Crystal & Space group & System & Functional & Remark & Result \\
\hline
aqueous cleavage of the Ge-Ge bond of Ge(OGeH3)3-GeH3 (a cluster model of germanium under its native oxide) by F⁻ & - & with 3 extra explicit water molecules and 1 M etchant, via an associative route & ωB97M-V/SMD//B3LYP-D4 & this method missed its lab check; the vibrations don't confirm a saddle & G(TS3, Ge-O forming) − G(separated reactants) at 25 °C 129.5 kJ mol⁻¹ \\
Al3Sc & Pm-3m & L12 structure, in uniaxial strain normal to (110), lateral lattice held & r²SCAN & past the first instability in r2SCAN & volumetric strain at a tensile strain of 24% 24.0 %; volumetric strain at a tensile strain of 27% 27.0 %; volumetric strain at a tensile strain of 30% 30.0 %; volumetric strain at a tensile strain of 33% 33.0 %; volumetric strain at a tensile strain of 36% 36.0 %; volumetric strain at a tensile strain of 39% 39.0 % \\
cobalt monosilicide & P2$_1$3 & interstitial B atom (B$_{i}$), B incorporated from B$_2$H$_6$ with loss of H$_2$, at its preferred site coordinated to 3 Si and 4 Co & r²SCAN & not checked against measurements & solution energy E$_{sol}$ excluding zero-point energy 3.08 eV; dissolution energy including zero-point vibrational energy 2.77 eV \\
rhombohedral dibismuth tritelluride & R-3m & Ge dopant on a Bi site (GeBi), at the chemical-potential limit giving the lowest formation energy, Δμ(Ge) = 0 eV, Δμ(Bi) = -0.41 eV (elemental references) & r²SCAN+rVV10 with HSE06 band edges & not checked against measurements & charge-state -1 formation energy (E$_F$ at the VB maximum) 0.68 eV; formation energy with the Fermi level at midgap 0.26 eV \\
Sr/Hf co-doped rocksalt GaN with 4.17% Sr and 4.17% Hf on the cation sites & - & fully relaxed, single Ga$_{44}$Sr$_2$Hf$_2$N$_{48}$ SQS & r²SCAN+rVV10 & the same calculation in HSE06 missed its lab check & calculated energy gap (counting any defect levels) 1.04 eV \\
Ge(110) capped by a monolayer of H, one on each topmost Ge & - & etch step (*Ge)(*GeH)2GeCl + Cl2(g) → (*GeH)2GeCl2 + *GeCl (Cl2 breaking the Ge-Ge back bond), lateral cell area of 1.36 nm² & RPBE//r²SCAN+rVV10 & not checked against measurements & reaction energy relative to the separated reactants -1.53 eV \\
zinc blende Si$_{0.5}$Ge$_{0.5}$ & - & P-O pair (P$_{Ge}$–O$_{i}$), an ordered alloy, charge 0, spin 1/2, about Cs symmetry, nucleus: Si with 1 P at 2.32 Å and 3 Ge at 2.37 to 2.41 Å, 2.32 Å from the atom with the most spin, mean of 2 alike & DD-PBE0 on HSE06 geometries & this charge is never the stable one; probably depends on the cell's size; sensitive to the k-mesh & site spin magnetisation (Voronoi-cell integration) 0.063 electrons \\
amorphous mixed oxide of indium, gallium and zinc in the atomic proportions 1:4:1 & - & O atom (bonded to 2 Ga and 1 Zn; 3.98 Å from the defect) at interstitial H (charge -1; as a hydroxyl; nearest metals Zn at 2.3 Å, Ga at 2.3 Å, In at 2.5 Å, Ga at 2.8 Å and Ga at 3.0 Å) & LAK on r²SCAN geometries & such values missed their lab check; a learned potential made the glass; metals trap two of the electrons, and in HSE06 such forms are almost never as stable as charge +1 & ¹⁷O QCC (C_Q) 3.81 MHz \\
O-deficient, C-doped monoclinic HfO$_2$ (P21/c), 3.12% of anion sites holding C and 3.12% of O sites empty for charge neutrality & - & no external stress, supercell composition Hf$_{32}$C$_2$O$_{60}$ & r²SCAN+rVV10 & not checked against measurements & mean electronic dielectric constant 4.76 \\
gaseous ZnEtBr & - & name: bromo(ethyl)zinc & G0W0@ωB97X-D3(BJ)//ωB97X-D3(BJ) & - & ionisation energy of occupied level 1, counted from the highest, degenerate levels grouped 10.1 eV \\
β-gallium sesquioxide & C2/m & Ta dopant on a Ga site (TaGa), charge +1, spin 1/2, on the Ga site with 6 O at a mean 2.00 Å, about Cs symmetry, nucleus: Ga with 4 O at 1.83 to 1.85 Å, 3.34 Å from the atom with the most spin, mean of 2 alike & HSE & sensitive to the k-mesh; rough, as it's sensitive to the k-mesh; the isotropic part lacks core polarization & ⁶⁹Ga A-tensor eigenvalue of least magnitude 54.6 MHz; ⁶⁹Ga principal hyperfine coupling constant (second largest in magnitude) 55.2 MHz; largest-magnitude principal value of the ⁶⁹Ga hyperfine tensor 61.1 MHz \\
cubic scandium sesquioxide & - & Nb dopant on a Sc site (NbSc), 8a site, CN = 6 (O), d$_{avg}$ = 2.12 Å & DD-RSH-CAM & - & FWHM at 300 K of the luminescence from hole capture by a centre of charge +1 0.73 eV \\
gallium mononitride & P6$_3$mc & Y_Ga at an a-type edge threading dislocation, Burgers vector 1/3⟨11-20⟩, line along [0001], glide plane (1-100), core structure: 8 ring, one defect per 10.4 Å of line & r²SCAN & this method missed its lab check in Si; the clean core has a lower form, which was corrected for; the core shifts or is rebuilt, so it depends on the defects' spacing & binding energy to the dislocation in charge state 0 (positive = attractive) 3.14 eV \\
[Cu(C$_3$H$_5$O$_3$)(H$_2$O)$_2$] in aqueous solution & - & distorted T-shaped, singlet, ligand bound by 1 carboxyl O, protonated at alcohol O; ligand, in any protonation state: L-lactate & B3LYP-D4/C-PCM with no outer waters & - & O-H bond distance (most positive H) 0.972 angstrom; zero-point vibrational energy 346.1 kJ mol⁻¹; CN of Cu 3 \\
Cu2O & Pn-3m & vacancy of O next to interstitial H, charge +1, atom: O with 4 Cu at 1.84 to 1.85 Å, 3.6 Å from the defect & PBEsol ΔSCF on r²SCAN geometries & such values missed their lab check; the H fills the vacancy & O 1s BE shift vs. pristine crystal 0.46 eV \\
indium gallium zinc oxide & P2/m & F-Li pair (FO–LiZn), ordered cation arrangement, at the O site with 3 In and 1 Zn nearest neighbours, mean distance 2.12 Å, net magnetization 1 μB in charge state +1 and 0 μB in charge state 0, metastable structure in charge state +1 & HSE & such barriers missed their lab check, and real ones can be far lower & classical electron capture barrier at charge +1 from the configuration coordinate diagram 0.48 eV \\
orthorhombic Sb2Se3 & Pnma & S on Se's site, on the 4c site with 3 Sb neighbours at a mean 2.76 Å & r²SCAN+rVV10 & - & nearest-neighbour S–Se distance, charge state +2 2.29 angstrom; displacement of S from the lattice site in charge state +2 0.84 angstrom \\
h-boron nitride & - & Al-vacancy pair (AlB–VN), at the measured lattice, charge 0, spin 1/2, about C2 symmetry, nucleus: B with 2 N at 1.43 Å, with the most spin, mean of 2 alike & DD-PBE0 on HSE06 geometries & - & ¹¹B Fermi contact term A$_{iso}$ 253 MHz; A$_{dip}$(¹¹B) (A∥ = A$_{iso}$ + 2A_dip) 21.1 MHz; e²qQ/h for ¹¹B 3.77 MHz; site spin magnetisation (Voronoi-cell integration) 0.340 electrons \\
o-hafnium(IV) oxide & Pca2$_1$ & Mg-Ta pair (MgHf–TaHf), charge 0, spin 1/2, about C1 symmetry, nucleus: Mg with 7 O at 2.10 to 2.44 Å, part of the defect, 2.1 Å from the atom with the most spin & HSE & this charge is never the stable one; the electron may be partly the host's own; the isotropic part lacks core polarization & principal value of A(²⁵Mg) with the lowest magnitude 2.26 MHz; ²⁵Mg A-tensor eigenvalue ranked second by absolute value 2.99 MHz; largest-magnitude principal value of the ²⁵Mg hyperfine tensor 3.01 MHz \\
Gd on the Ga site at the 180° domain boundary on the (21-30) plane in wurtzite GaN & - & stepped IDB* (a kink each 2½ cells), propagating through movement of those kinks, net defect charge 0, one defect in each 87 Å² of wall & LDA on r²SCAN+rVV10 geometries & not checked against measurements & energy barrier for the domain wall to step through the defect in the easier direction 0.835 eV; harder-direction activation barrier for a domain-wall step across the defect 0.850 eV; highest overall energy barrier for domain-wall motion past the defect in the easier direction 1.300 eV; E$_a$ for domain-wall motion past the defect (overall, hard direction) 1.392 eV; domain-wall motion barrier without the defect, for the same wall area 1.146 eV \\
sapphire (aluminum(III) oxide) & - & Ca-Hf pair (CaAl–HfAl), charge -1, spin 1/2, about C3 symmetry, nucleus: O with 2 Al at 1.81 to 1.82 Å, 1 Hf at 2.13 Å and 1 Ca at 2.29 Å, 2.13 Å from the atom with the most spin, mean of 3 alike & HSE & - & ¹⁷O A-tensor eigenvalue of smallest magnitude -1.01 MHz; ¹⁷O HFC principal value A$_{ii}$ (second largest in magnitude) -1.37 MHz; oxygen-17 hyperfine interaction tensor eigenvalue farthest from zero -9.79 MHz; core contribution to the ¹⁷O Fermi contact term 1.35 MHz \\
the reaction Zn(C2H5)2* → Zn(C2H5)* + C2H5* on Ir(111) precovered with 4.8 C2H5 per nm² & - & 1.03 nm² cell & harmonic transition-state theory on RPBE//rev-vdW-DF2 & it may split as it lands; may be too fast, as any rise to the separated fragments isn't counted; the reactant is unbound in this method, so this means little & log10 of the forward rate coefficient in s⁻¹ at 200 °C 10.7; log10 of the forward rate coefficient in s⁻¹ at 300 °C 10.9; log10 of the forward rate coefficient in s⁻¹ at 400 °C 11.2 \\
hydroxylated α-cristobalite SiO$_2$(101) (single silanols, 4.9 OH/nm²) & - & band of the Si-O stretch of OH bonded to Si (mixed with the motion of the slab's own bonds; 5 modes per cell) at the reacting site after the step O-SiMe3* + Al2Me6 → O-Al2Me5* + SiMe4 (earlier: SiMe3(NMe2) binds at O-H and loses NMe2 as HNMe2), lateral cell size 1.6 nm² & rev-vdW-DF2 & the product may have lower forms & average bond length for the stretching mode 1.635 angstrom \\
amorphous mixed oxide of indium, gallium and zinc in the atomic proportions 3:1:2 & - & In atom (bonded to 6 O; 2.72 Å from the defect) at two interstitial H from a split H2 (charge 0; as one H on metal and a hydroxyl; the metals nearest to either H are Zn at 1.6 Å, Zn at 1.9 Å, Ga at 2.3 Å, Zn at 2.5 Å and In at 2.7 Å) & HSE06 on r²SCAN geometries & such values missed their lab check, which had only other elements; a learned potential made the glass; includes a lasting rearrangement of the glass & QCC C_Q for In-115 242 MHz \\
α-quartz germanium(IV) oxide & - & F-vacancy pair (FO–VO), charge 0, spin 1/2, about C1 symmetry, nucleus: O with 2 Ge at 1.73 to 1.79 Å, 1.79 Å from the atom with the most spin & HSE & this charge is never the stable one & ¹⁷O isotropic hyperfine coupling constant -60.2 MHz; anisotropic ¹⁷O hyperfine coupling constant b (A∥ = a + 2b) -8.73 MHz; ¹⁷O C$_Q$ -7.77 MHz; asymmetry parameter η 0.46; site spin magnetisation (Voronoi-cell integration) 0.055 electrons; net s-electron spin within the atom's projector augmented-wave sphere 0.007 electrons \\
Al(C2H5)Cl2 adsorbed on Al-terminated Ni2Al3(10-11) & - & - & r²SCAN+rVV10//rev-vdW-DF2 & the same calculation in rev-vdW-DF2 missed its lab check & adsorption energy E$_{ads}$ (negative = bound) -2.51 eV; energy of formation from Al(s), CH$_4$(g), HCl(g) and H$_2$(g) -3.18 eV \\
NH$_3$* → NH$_2$* + H* on Rh(100) & - & - & r²SCAN+rVV10//rev-vdW-DF2 & not checked against measurements & reaction energy at infinite separation of the adsorbed species -0.27 eV \\
SiH$_3$SiHSiH$_3$/PtSi(011) (b < a < c setting, Si-terminated) with 5.1 F/nm² preadsorbed & - & simulation cell of 1.58 nm² in the surface plane & r²SCAN+rVV10//rev-vdW-DF2 & the same calculation in rev-vdW-DF2 missed its lab check on clean surfaces & formation energy relative to SiH$_4$(g) and H$_2$(g) -0.50 eV; weakening of adsorption relative to the clean surface (positive if weaker) 0.78 eV \\
amorphous GaZnO_x (Ga/Zn = 5/1) & - & Ga atom (bonded to 4 O; 3.12 Å from the defect) at an O vacancy with one H 2.1 Å away (charge -1; as H on metal; the missing O was bonded to 3 Ga; the metals nearest to the vacant site are Ga at 1.5 Å, Ga at 1.6 Å, Ga at 2.1 Å, Ga at 3.2 Å and Zn at 3.3 Å) & r²SCAN & not checked against measurements; a learned potential made the glass; metals trap two of the electrons; without the cell's charged background, about 0.2 eV higher per unit of positive charge; with the core hole its sign may differ & initial-state Ga 1s core-level binding energy shift relative to the Ga average in the defect-free film -0.06 eV; initial-state chemical shift of the Ga 1s XPS binding energy from the same atom's defect-free value 0.18 eV \\
amorphous mixed oxide of indium, gallium and zinc in the atomic proportions 5:1:3 & - & Zn atom (neighbours O at 2.08, 2.09, 2.13, 2.27 and 2.33 Å; H at 1.73 Å; nearest metal In at 2.88 Å; 1.73 Å from the defect) at two interstitial H from a split H2 (charge 0; as one H on metal and a hydroxyl; the metals nearest to either H are Zn at 1.7 Å, Zn at 2.0 Å, In at 2.5 Å, In at 2.6 Å and In at 2.6 Å) & r²SCAN ΔSCF & not checked against measurements; a learned potential made the glass & Zn 2p core-level binding energy shift relative to the Zn average in the defect-free film -0.12 eV \\
amorphous InGaO_x (In/Ga = 1/5) & - & O atom (bonded to 3 Ga; 3.47 Å from the defect) at interstitial H (charge -1; as H on metal; nearest metals In at 1.8 Å, In at 2.0 Å, Ga at 2.8 Å, Ga at 2.8 Å and In at 3.2 Å) & LAK on r²SCAN geometries & such values missed their lab check; a learned potential made the glass; usually not the lowest form at this charge; includes a lasting rearrangement of the glass & ¹⁷O QCC (C_Q) 5.88 MHz \\
the gas-phase ligand exchange Mo((CH3)3CN)2(N(CH3)2)2 + BH3 → MoH((CH3)3CN)2(N(CH3)2) + BH2N(CH3)2 & - & - & ωB97X-D3(BJ) & - & length of the newly formed Mo–H bond in the first product 1.72 angstrom; Mo-H Mayer BO (bond formed, product 1) 0.90; Hirshfeld charge q(Mo) in the first product 0.65 e; d(B–N) of the new bond in the second product 1.39 angstrom; Mayer bond order (MBO) of the newly formed B–N bond in the second product 1.45; Hirshfeld (stockholder) charge on the second product's B atom 0.10 e \\